Calculated properties

InGaZnO$_{4}$ (No. 10), Ir$_{Ga}$ defect, Ga and Zn ordered in rows, charge 0, spin 1, about Cs symmetry, nucleus: Zn with 4 O at 1.96 to 2.00 Å, 3.44 Å from the atom with the most spin, mean of 2 alike
functional: HSE06
remark: the isotropic part lacks core polarization
smallest-magnitude principal value of the ⁶⁷Zn hyperfine tensor: 2.48 MHz
intermediate-magnitude principal value of the ⁶⁷Zn hyperfine tensor: 3.12 MHz
largest-magnitude principal value of the ⁶⁷Zn hyperfine tensor: 4.22 MHz

wurtzite ZnO (P63mc), Ag on Zn's site next to N on O's site, charge +1, spin 1/2, about Cs symmetry, nucleus: Zn with 4 O at 1.92 to 2.10 Å, 2.83 Å from the atom with the most spin, mean of 2 alike
functional: HSE06
remark: this charge is never the stable one; the ground state is unsure; the isotropic part lacks core polarization
smallest-magnitude principal value of the ⁶⁷Zn hyperfine tensor: 7.38 MHz
intermediate-magnitude principal value of the ⁶⁷Zn hyperfine tensor: 8.00 MHz
largest-magnitude principal value of the ⁶⁷Zn hyperfine tensor: 13.8 MHz

Si, Co$_{i}$-Zn$_{Si}$ associate, charge 0, spin 1/2, about Cs symmetry, nucleus: Zn with 4 Si at 2.29 to 2.60 Å and 1 Co at 2.40 Å, part of the defect, 2.4 Å from the atom with the most spin
functional: HSE06
remark: the ground state is unsure; may be spin-contaminated; the isotropic part lacks core polarization
smallest-magnitude principal value of the ⁶⁷Zn hyperfine tensor: 3.73 MHz
intermediate-magnitude principal value of the ⁶⁷Zn hyperfine tensor: 8.42 MHz
largest-magnitude principal value of the ⁶⁷Zn hyperfine tensor: -13.9 MHz

AlN, Zn$_{Al}$-Hf$_{Al}$ associate, charge -1, spin 1/2, about Cs symmetry, nucleus: Zn with 4 N at 2.00 to 2.05 Å, part of the defect, 3.05 Å from the atom with the most spin
functional: HSE06
remark: the isotropic part lacks core polarization
smallest-magnitude principal value of the ⁶⁷Zn hyperfine tensor: -0.03 MHz
intermediate-magnitude principal value of the ⁶⁷Zn hyperfine tensor: -0.23 MHz
largest-magnitude principal value of the ⁶⁷Zn hyperfine tensor: -0.26 MHz

antiferrodistortive SrTiO$_{3}$, Zn$_{Ti}$ defect, charge -1, spin 1/2, about C1 symmetry, nucleus: Zn with 6 O at 2.04 to 2.15 Å, part of the defect, 2.15 Å from the atom with the most spin
functional: HSE06
remark: this charge is never the stable one; some of the distortion may be the host's own; the isotropic part lacks core polarization
smallest-magnitude principal value of the ⁶⁷Zn hyperfine tensor: -3.79 MHz
intermediate-magnitude principal value of the ⁶⁷Zn hyperfine tensor: -12.0 MHz
largest-magnitude principal value of the ⁶⁷Zn hyperfine tensor: -12.4 MHz